DFT results

| Compound | Symmetry | Case | Method | Result | measured |
|---|---|---|---|---|---|
| monoclinic PbS (lead sulfide) | C2/m, #12 | - | r2SCAN+rVV10 | ρ 6.52 g/cm^3; energy relative to competing phases 73 meV per atom; cohesive energy per atom 3.67 eV atom⁻¹ | PbS (Fm-3m): cohesive energy 574.2 kJ/mol (298.15 K, atomisation enthalpy at 298 K); PbS (cubic, Fm-3m): density 7.5 g/cm³ |
| CaTi2Ta4N10 | Amm2 | - | DFT-r2SCAN | ρ 8.08 g/cm^3; cohesive energy per atom 6.74 eV atom⁻¹ | - |
| Sr2CoMoO6 | I4/m | - | DFT-r2SCAN | ρ 5.78 g/cm^3; energy relative to competing phases -12 meV per atom; cohesive energy per atom 5.62 eV atom⁻¹ | - |
| hexagonal TiTaAuN (titanium tantalum gold nitride) | P63mc, #186 | - | DFT-r2SCAN | ρ 13.18 g/cm^3; energy relative to competing phases 115 meV per atom; cohesive energy per atom 6.16 eV atom⁻¹; DOS(EF) 0.54 per eV per atom | - |
| Zn2ScSbO6 | R3 | - | DFT-r2SCAN | ρ 5.89 g/cm^3; energy relative to competing phases 8 meV per atom; cohesive energy per atom 4.84 eV atom⁻¹ | - |
| hexagonal LuAl23B48 (lutetium aluminum boride) | P-62m, #189 | - | DFT-r2SCAN | ρ 3.53 g/cm^3; energy relative to competing phases 32 meV per atom; cohesive energy per atom 5.41 eV atom⁻¹; DOS(EF) 0.11 per eV per atom | - |
| TiNi15Cu14H16 | P1 | - | DFT-r2SCAN | ρ 8.32 g/cm^3; energy relative to competing phases 21 meV per atom; cohesive energy per atom 3.65 eV atom⁻¹; DOS(EF) 0.29 per eV per atom | - |
| triclinic Sr6Ti5IrV11MoO48 | P1, #1 | - | DFT-r2SCAN | ρ 3.83 g/cm^3; energy relative to competing phases 10 meV per atom; cohesive energy per atom 6.08 eV atom⁻¹ | - |
| monoclinic K8Ba8Nb7ReS32 | Pm, #6 | spin-paired calculation | HSEsol | ρ 3.47 g/cm^3 | - |
| monoclinic TiGe2F8 | P21/c, #14 | - | r2SCAN+rVV10 | ρ 3.90 g/cm^3; energy relative to competing phases 2 meV per atom; cohesive energy per atom 4.70 eV atom⁻¹ | - |
| hexagonal RhPtAs (rhodium platinum arsenide) | P-62m, #189 | - | DFT-r2SCAN | ρ 13.47 g/cm^3; cohesive energy per atom 4.90 eV atom⁻¹; DOS(EF) 0.328 per eV per atom | - |
| orthorhombic intermetallic Ta10Ni2Rh3 | Pnnm, #58 | - | DFT-r2SCAN | ρ 15.40 g/cm^3; energy relative to competing phases 58 meV per atom; cohesive energy per atom 7.31 eV atom⁻¹; DOS(EF) 0.79 per eV per atom | - |